Simulation summary

With MACE-MPA-0 (machine-learned potential), we obtain for orthorhombic Al4 As4 In1 P1 [Imm2] an average volume per atom of 23.9 Å³ per atom.